crystal & space group & system & theory & remark & result \\
\hline
trigonal VSn2Pt2S10 & No. 164 & - & rev-vdW-DF2 & - & ΔHf -0.6 eV/atom \\
Hg5ZnSTe5 & P3m1 & - & r2SCAN+rVV10 & - & atomic volume 32 Å³ per atom \\
orthorhombic YGaS3 & No. 62 & - & GGA-PBEsol & doubtful & effective mass of electrons 0.61 m0 \\
rhombohedral VIn3O6 & No. 146 & AFM, alternating (0001) planes & GGA-PBEsol & - & calculated density 6.785 g cm⁻³; mean distance to the closest neighbouring atom 2.046 Å \\
tetragonal Hf3NbO8 & No. 115 & - & SevenNet-l3i5 (machine-learned potential) & - & atomic volume 11 Å³ per atom \\
rhombohedral LiSc2BiO6 & No. 146 & -2.25% biaxial strain parallel to (0001), zero out-of-plane strain & r2SCAN+rVV10+SOC & doubtful & mh* (harmonic average over directions) 1.798 m0 \\
tetragonal TaCrAl6 & No. 123 & - & TM & - & magnetic moment 0.2 Bohr magnetons per atom \\
La2YIn3S6 & C2/m & +0.75% biaxial strain in the (010) plane & GGA-PBEsol & - & effective mass of electrons 0.76 m0 \\